DFT results

According to r²SCAN, TiP2O7 (space group C2/c, no. 15) has a nearest neighbours (P–O) of 1.51 Å and a nearest neighbours (Ti–O) of 1.94 Å. At the r2SCAN+U level, Cr2O3 (space group R-3c) shows a nearest neighbours (Cr–O) of 1.97 Å. At the r²SCAN level, CaMgHgF6 (space group P42nm, no. 102) shows a nearest neighbours (Mg–F) of 2.00 Å, a nearest neighbours (Ca–F) of 2.23 Å and a nearest neighbours (Hg–F) of 2.27 Å. According to r²SCAN, AgAu3Si (space group Amm2) has a nearest neighbours (Au–Si) of 2.37 Å and a nearest neighbours (Ag–Au) of 2.86 Å. According to r²SCAN, Gd2Pd3PtSn2 (space group P3m1) has a nearest neighbours (Pd–Sn) of 2.74 Å, a nearest neighbours (Pt–Sn) of 2.74 Å, a nearest neighbours (Gd–Pd) of 3.01 Å and a nearest neighbours (Gd–Pt) of 3.02 Å. At the r2SCAN+rVV10 level, Sc3Br7Cl (space group Cm, no. 8) shows a nearest neighbours (Sc–Cl) of 2.60 Å and a nearest neighbours (Sc–Br) of 2.64 Å. At the r²SCAN level, NbFeIrAl (space group F-43m, no. 216) shows a nearest neighbours (Fe–Al) of 2.65 Å, a nearest neighbours (Nb–Fe) of 2.65 Å and a nearest neighbours (Nb–Ir) of 2.65 Å. At the r2SCAN+U level, Co2V2O7 (space group P21/c) shows a nearest neighbours (V–O) of 1.64 Å and a nearest neighbours (Co–O) of 2.01 Å. At the r²SCAN level, Sr3Pd2Zn9 (space group Immm, no. 71) shows a nearest neighbours (Zn–Zn) of 2.56 Å, a nearest neighbours (Pd–Zn) of 2.60 Å and a nearest neighbours (Sr–Zn) of 3.11 Å. According to r²SCAN, Pt2AuSn4 (space group R-3m, no. 166) has a nearest neighbours (Pt–Sn) of 2.70 Å and a nearest neighbours (Pt–Au) of 2.77 Å. At the r²SCAN level, Sc6Ni2Ru (space group Immm, no. 71) shows a nearest neighbours (Ni–Ni) of 2.19 Å, a nearest neighbours (Sc–Ni) of 2.52 Å and a nearest neighbours (Sc–Ru) of 2.64 Å. At the r²SCAN level, Mn4GeC2As (space group P-6m2, no. 187) shows a nearest neighbours (Mn–C) of 2.02 Å, a nearest neighbours (Mn–As) of 2.53 Å and a nearest neighbours (Mn–Ge) of 2.58 Å. At the r²SCAN level, CeMn2Si2 (space group I4/mmm, no. 139) shows a nearest neighbours (Si–Si) of 2.45 Å, a nearest neighbours (Mn–Si) of 2.49 Å and a nearest neighbours (Ce–Si) of 3.17 Å. At the r²SCAN level, Y3AsSe2 (space group Immm, no. 71) shows a nearest neighbours (Y–As) of 2.83 Å and a nearest neighbours (Y–Se) of 2.89 Å. According to r²SCAN, GaAl2C (space group R-3m) has a nearest neighbours (Al–C) of 2.07 Å and a nearest neighbours (Ga–Al) of 2.47 Å. According to r²SCAN, CaPdAl4 (space group Cmcm, no. 63) has a nearest neighbours (Pd–Al) of 2.44 Å, a nearest neighbours (Al–Al) of 2.67 Å and a nearest neighbours (Ca–Al) of 3.02 Å. At the r²SCAN level, BaInGe (space group P63/mmc, no. 194) shows a nearest neighbours (In–Ge) of 2.74 Å, a nearest neighbours (Ba–Ge) of 3.46 Å and a nearest neighbours (Ba–In) of 3.50 Å. According to r²SCAN, Y7Au2S2 (space group Imm2, no. 44) has a nearest neighbours (Y–S) of 2.85 Å and a nearest neighbours (Y–Au) of 2.88 Å. According to r2SCAN+rVV10, RbTlBr4 (space group Pnna, no. 52) has a nearest neighbours (Tl–Br) of 2.59 Å and a nearest neighbours (Rb–Br) of 3.45 Å. At the r2SCAN+rVV10 level, C13H16N6O (space group P-1, no. 2) shows a nearest neighbours (H–O) of 0.99 Å, a nearest neighbours (H–N) of 1.01 Å, a nearest neighbours (C–H) of 1.08 Å and a nearest neighbours (C–N) of 1.31 Å. According to r2SCAN+U, Cu4OF6 (space group P42/nmc, no. 137) has a nearest neighbours (Cu–F) of 1.87 Å and a nearest neighbours (Cu–O) of 1.91 Å. According to r²SCAN, Y2ScCu (space group P4mm) has a nearest neighbours (Sc–Cu) of 2.79 Å, a nearest neighbours (Y–Cu) of 3.04 Å and a nearest neighbours (Y–Sc) of 3.21 Å. At the r2SCAN+rVV10 level, C8H16N6NiO4 (space group P21/c) shows a nearest neighbours (N–H) of 1.01 Å, a nearest neighbours (C–H) of 1.09 Å, a nearest neighbours (C–N) of 1.31 Å, a nearest neighbours (C–O) of 1.35 Å and a nearest neighbours (Ni–N) of 1.85 Å. At the r²SCAN level, ScCu2Al3 (space group P6/mmm, no. 191) shows a nearest neighbours (Cu–Al) of 2.50 Å and a nearest neighbours (Sc–Cu) of 3.00 Å.